Calculated properties

MoO2Br on the (111) surface of molybdenum
functional: rev-vdW-DF2
remark: this method missed its lab check on binding energies
G_ads (harmonic), 10 Pa, 200 °C: -5.48 eV
G_ads (harmonic), 10 Pa, 300 °C: -5.18 eV
G_ads (harmonic), 10 Pa, 400 °C: -4.87 eV